Q: What does r²SCAN+rVV10 give for BaAl2TeBr6 (space group P1, no. 1)?
A: The lowest optical vibration at Γ is 33 cm⁻¹ and the highest vibration at Γ, with the longitudinal shift is 426 cm⁻¹.

Q: What does r²SCAN+rVV10 give for BaMg2P2 (space group P-3m1, no. 164)?
A: The lowest optical vibration at Γ is 108 cm⁻¹, the highest vibration at Γ, with the longitudinal shift is 372 cm⁻¹ and the mean frequency of the polar vibrations is 166 cm⁻¹.

Task: estimate the r2SCAN meta-GGA result for SrPd2Ga (space group P63/mmc, no. 194).
Answer: lowest optical vibration at Γ 38 cm⁻¹ and highest vibration at Γ, without the longitudinal shift 201 cm⁻¹

Task: estimate the r²SCAN+D4 result for Ho4O5Cl2 (space group R-3m).
Answer: lowest optical vibration at Γ 43 cm⁻¹, highest vibration at Γ, with the longitudinal shift 578 cm⁻¹ and least principal static permittivity 6.39

Task: estimate the r²SCAN+rVV10 result for ordered Sn0.5Ge0.5Te (space group R3m, no. 160).
Answer: lowest optical vibration at Γ 58 cm⁻¹ and highest vibration at Γ, with the longitudinal shift 161 cm⁻¹

Q: What does r²SCAN+rVV10 give for NaGeAsTe3 (space group P3m1, no. 156)?
A: The lowest optical vibration at Γ is 49 cm⁻¹ and the highest vibration at Γ, with the longitudinal shift is 195 cm⁻¹.

Q: What does r²SCAN+rVV10 give for thallous iodide (space group Cmcm, no. 63)?
A: The lowest optical vibration at Γ is 24 cm⁻¹, the highest vibration at Γ, with the longitudinal shift is 95 cm⁻¹ and the mean frequency of the polar vibrations is 52 cm⁻¹.

Q: What does r²SCAN+rVV10 give for CaBeB2O5 (space group C2)?
A: The lowest optical vibration at Γ is 171 cm⁻¹ and the highest vibration at Γ, without the longitudinal shift is 1423 cm⁻¹.